Simulation summary

[SCAN] WSSe, sheet (remark: doubtful): conduction band minimum below the vacuum level = 4.26 eV
[HSE06@PBE] WMoTe4, sheet, -1.5% uniaxial strain in its plane, at right angles to a shortest lattice vector: conduction band minimum below the vacuum level = 3.21 eV
[r²SCAN+D3(BJ)] PbP, sheet: conduction band minimum below the vacuum level = 4.72 eV
[revPBE] Mo2S3Se, sheet (remark: doubtful): conduction band minimum below the vacuum level = 3.65 eV
[HSE03] Sb6STe8, sheet: conduction band minimum below the vacuum level = 4.25 eV
[PBE0@PBE] MoTe2, sheet: conduction band minimum below the vacuum level = 3.04 eV
[PBEsol+D3] As2Br2ClI3, sheet (remark: doubtful): conduction band minimum below the vacuum level = 3.83 eV
[DFT-LDA] SnBi2Te4, sheet: conduction band minimum below the vacuum level = 4.72 eV
[vdW-DF2] NiClI, sheet, -0.5% in-plane biaxial strain (remark: doubtful): conduction band minimum below the vacuum level = 6.16 eV
[revTPSS] HfTiS2Se2, sheet, +0.8% biaxial strain in its plane: conduction band minimum below the vacuum level = 5.46 eV
[PBE0@PBE] BiSb3Te6, sheet: conduction band minimum below the vacuum level = 3.98 eV
[r2SCAN meta-GGA] WMoS4, sheet: conduction band minimum below the vacuum level = 4.25 eV